Calculated properties

tetragonal AuBaCa2La [P4/mmm]; r2SCAN; density of states at the Fermi level: 1.05 per eV per atom
Au5ZnIn [Cmcm]; r2SCAN; density of states at the Fermi level: 0.25 per eV per atom
Ta5Mo4Zn [P4/mmm]; r2SCAN; density of states at the Fermi level: 0.61 per eV per atom
orthorhombic Ba2BiSn2 [Cmmm]; r2SCAN+rVV10; density of states at the Fermi level: 0.32 per eV per atom